Calculated properties

Crystal & Space group & System & Functional & Remark & Site energy E$_{site}$ in cubic (ABC) stacking at a distance of 0.9 Å from the central plane of the fault in the anion-face direction [eV] & Site energy at 1.6 Å from the fault center toward the cation face (hexagonal stacking) [eV] & Site energy E$_{site}$ in cubic (ABC) stacking at a distance of 3.5 Å from the central plane of the fault in the anion-face direction [eV] \\
\hline
hexagonal silicon carbide (SiC) & No. 186 & substitutional C on the Si site at the (3,1) single Shockley stacking fault on the (0001) plane, 4H polytype, Zhdanov numbers counted towards the Si face, charge 0, relative to its cubic site in the bulk & PBEsol on rescaled r2SCAN geometries (VASP) & not checked against measurements & 0.025 & 0.057 & -0.009 \\